Crystal; Case; Method; Remark; ²⁹Si a_iso [MHz]; b(²⁹Si) (A∥ = a + 2b) [MHz]
c-Si; Al_Si–Fe_i complex, charge 0, spin 3/2, about Cs symmetry, nucleus: Si with 4 Si at 2.36 to 2.42 Å and 1 Fe at 2.72 Å, 2.72 Å from the atom with the most spin, mean of 2 alike; r2SCAN on HSE06 geometries; the isotropic part lacks core polarization; -7.57; -1.25